Calculated properties

arsenic(0001)/single-layer tin diselenide junction; r²SCAN+rVV10; unrelaxed work of separation: 0.388 J/m²; spacing: 2.699 Å; work function of the contact: 4.613 eV; change of vacuum level on adding the sheet: 0.488 eV
CuPd(110) on Sr-terminated orthorhombic perovskite-type strontium stannate (010); r²SCAN+rVV10 with HSE06 band edges; electron barrier: 0.82 eV
gallium nitride (100) (F-43m)/copper indium oxide (01-12) (R-3m) junction; r²SCAN+rVV10; work of separation: 3.42 J/m²; shortest distance across: 1.82 Å; interface dipole: 3.66 eV
C2/c Ta6S(10-1) on Fm-3m CoSi2(110); r²SCAN+rVV10; work of separation: 4.14 J/m²; shortest distance across: 2.24 Å; contact potential: -1.10 eV